ordered PtSe1.8Te0.2 [P3m1] by HSE06+D3(BJ) -> density of electronic states g(E) within roughly 0.4 eV on either side of the Fermi level 0.179 states/eV per atom
Mg2RhSr [Cmcm], indium replacing magnesium, 1 in 16 by DFT (r2SCAN) -> density of electronic states g(E) within roughly 0.4 eV on either side of the Fermi level 0.497 states/eV per atom
CoFe4Ni3Pt4 [Imm2] by DFT (r2SCAN) -> density of electronic states g(E) within roughly 0.4 eV on either side of the Fermi level 0.568 states/eV per atom, spin polarisation near the Fermi level -51.44 %, maximum atom-resolved spin moment 3.240 μ_B, ΔH_mix relative to FeCoPt (P63/mmc) and FeNiPt (P63/mmc) 0.142 meV atom⁻¹
Ba5LaO6 [C2/m], neutral oxygen vacancy defect (site 1 of 2), 36-atom cell by DFT (r2SCAN) -> density of electronic states g(E) within roughly 0.4 eV on either side of the Fermi level 0.272 states/eV per atom
Au2Cu2Sn [I4mm] by DFT (PBEsol) -> density of electronic states g(E) within roughly 0.4 eV on either side of the Fermi level 0.294 states/eV per atom
CoGaMn2 [F-43m], chromium replacing gallium, 1 in 8 by DFT (PBEsol) (remark: doubtful) -> density of electronic states g(E) within roughly 0.4 eV on either side of the Fermi level 0.627 states/eV per atom, spin polarisation near the Fermi level 54.66 %, M_tot per cell 19 μ_B, maximum atom-resolved spin moment 2.962 μ_B
CdPPd5 [P4/mmm], selenium replacing phosphorus, 1 in 4 by TM -> density of electronic states g(E) within roughly 0.4 eV on either side of the Fermi level 0.381 states/eV per atom
P12Ru4Y [Im-3] by BEEF-vdW -> density of electronic states g(E) within roughly 0.4 eV on either side of the Fermi level 0.195 states/eV per atom
V6GaPd [Pm-3] by DFT (r2SCAN) -> density of electronic states g(E) within roughly 0.4 eV on either side of the Fermi level 1.283 states/eV per atom
Co9Si2Th [I41/amd] by DFT (PBEsol) -> density of electronic states g(E) within roughly 0.4 eV on either side of the Fermi level 1.246 states/eV per atom, spin polarisation near the Fermi level -36.20 %, maximum atom-resolved spin moment 0.977 μ_B
Ca3Pt7Zn2 [C2/m], silver replacing zinc, 1 in 6 by rev-vdW-DF2 -> density of electronic states g(E) within roughly 0.4 eV on either side of the Fermi level 0.523 states/eV per atom
AgMg2Y [F-43m] by MS-PBEl -> density of electronic states g(E) within roughly 0.4 eV on either side of the Fermi level 0.583 states/eV per atom
AgLa2Mg4Rh [Amm2], potassium replacing lanthanum (13-fold site), 1 in 8 by DFT (PBEsol) -> density of electronic states g(E) within roughly 0.4 eV on either side of the Fermi level 0.607 states/eV per atom
Fe5Si3U [P4/mmm] by DFT (r2SCAN) (remark: doubtful) -> density of electronic states g(E) within roughly 0.4 eV on either side of the Fermi level 0.629 states/eV per atom, spin polarisation near the Fermi level -27.10 %, maximum atom-resolved spin moment 2.652 μ_B
N3Nb2Zr [R32] by rev-vdW-DF2 -> density of electronic states g(E) within roughly 0.4 eV on either side of the Fermi level 0.336 states/eV per atom
Ni4P2Yb [P42/mnm] by hybrid DFT (HSE06) -> density of electronic states g(E) within roughly 0.4 eV on either side of the Fermi level 0.510 states/eV per atom
IrPd7 [Fm-3m] by r²SCAN+rVV10 -> density of electronic states g(E) within roughly 0.4 eV on either side of the Fermi level 1.554 states/eV per atom
iron(II,III) oxide (Fe3O4) [Amm2], calcium replacing iron (site 1 of 2), 1 in 18 by v2-sregTM (remark: doubtful: the cells may differ in a second way, such as a distortion that only some of them made, so their differences needn't come from the stated change) -> density of electronic states g(E) within roughly 0.4 eV on either side of the Fermi level 0.382 states/eV per atom
Ti3C2O [C2/m], Mo substituting for Ti (site 1 of 2), 1 in 18 by DFT (r2SCAN) -> density of electronic states g(E) within roughly 0.4 eV on either side of the Fermi level 0.322 states/eV per atom
Ca3Cd2Zn2 [Immm] by hybrid DFT (HSE06) -> density of electronic states g(E) within roughly 0.4 eV on either side of the Fermi level 0.546 states/eV per atom, arithmetic mean of the Voigt and Reuss shear moduli 15.73 GPa, polycrystalline Young's modulus (Hill) 40.32 GPa, highest Γ-point phonon frequency of the simulation cell 186.3 1/cm, ΔH_mix relative to Ca3Zn4 (Immm) and Ca3Cd4 (Immm) -2.402 meV atom⁻¹, Hill-averaged Poisson ratio 0.282
Al2FePd [P4/mmm] by DFT (PBEsol) -> density of electronic states g(E) within roughly 0.4 eV on either side of the Fermi level 0.420 states/eV per atom
Hf2NiP [P-1], arsenic replacing phosphorus, 1 in 8 by DFT (r2SCAN) -> density of electronic states g(E) within roughly 0.4 eV on either side of the Fermi level 0.572 states/eV per atom
ordered Mg2.5Zn0.5In [C2/m] by DFT (r2SCAN) -> density of electronic states g(E) within roughly 0.4 eV on either side of the Fermi level 0.357 states/eV per atom
GaGeMn [P4/nmm], cobalt replacing manganese, 1 in 8 by DFT (PBEsol) (remark: doubtful) -> density of electronic states g(E) within roughly 0.4 eV on either side of the Fermi level 0.561 states/eV per atom, spin polarisation near the Fermi level -37.88 %, M_tot per cell 10.4 μ_B, maximum atom-resolved spin moment 1.751 μ_B